Simulation summary

Crystal, System, Method, Remark, Hf 4f7/2 relative binding energy (substrate line set to zero) [eV]
F/a-HfO2 at 6.7 F atoms nm⁻², "surface Hf atom (bonded to 5 O and F, and to Cl of the adsorbate; 3.2 Å below the adsorbate-free surface's top heavy atom) beside reacted MoO2Cl2 (split into ClMoO2 (on Hf and O) and Cl (on Hf)), coverage 0.84 per nm²", PBEsol ΔSCF on r2SCAN+rVV10 geometries, "its lab check passed, but had no case like this; one small patch, and a learned potential made the glass; the surface is metastable, as it has a lower form; other products may be lower; less sure for a transition metal in a compound", 0.22